K2MgI4 in #139; PET-MAD-S 1.6 (machine-learned potential) (remark: without LO-TO splitting); ω_max(Γ) 185 1/cm
LuIn2Ga2N5 in #44; PBEsol (remark: without LO-TO splitting); ω_max(Γ) 637 1/cm
ordered TaGe0.75Sn0.25 in #160; r2SCAN (remark: without LO-TO splitting); ω_max(Γ) 264 1/cm
SbGa2Al2N5 in R3m; SevenNet-l3i5 (machine-learned potential) (remark: without LO-TO splitting); ω_max(Γ) 740 1/cm
PbSn4O9 in #5; PBEsol (remark: without LO-TO splitting); ω_max(Γ) 784 1/cm
WC-type TaN; optB88-vdW (remark: without LO-TO splitting); ω_max(Γ) 533 1/cm
CaCoRuGe2 in #119; r2SCAN (remark: without LO-TO splitting); ω_max(Γ) 309 1/cm
Ta5Hg in #123, lattice fixed to that of Zr5Hg; MACE-MPA-0 (machine-learned potential) (remark: without LO-TO splitting); ω_max(Γ) 143 1/cm